## Ca₃S₂Te in P-3m1, No. 164
PET-OMAD-S+D3(BJ) (machine-learned potential) results
bulk modulus: 57 GPa

## Ni2In2Sb in P-3m1
MACE-MPA-0 (machine-learned potential) results
bulk modulus: 85 GPa

## RhCo2Al4 in R-3m
PBEsol results
bulk modulus: 161 GPa

## Sr4PBiO in I4mm
MACE-MPA-0+D3(BJ) (machine-learned potential) results
bulk modulus: 44 GPa

## KNa3TiS4 in P-43m
PBEsol results
bulk modulus: 16 GPa

## Cd₇S₄TeSe₂ in Cm, No. 8
PET-MAD-S 1.6 (machine-learned potential) results
bulk modulus: 53 GPa

## RuRh₂Zn in Cmmm, No. 65
MACE-MPA-0 (machine-learned potential) results
bulk modulus: 226 GPa

## Sc₂SbSe in R-3m, No. 166
PBEsol results
bulk modulus: 79 GPa

## Al8Cu3Ir in P422
LDA results
bulk modulus: 126 GPa

## InAl₂S₃ in C2/m, No. 12
PET-OMat-S+D3(BJ) (machine-learned potential) results
bulk modulus: 26 GPa

## TiWCrC3 in P3m1
HSE06 results
bulk modulus: 289 GPa

## CsPS₃ in Immm, No. 71
PBEsol results
bulk modulus: 9 GPa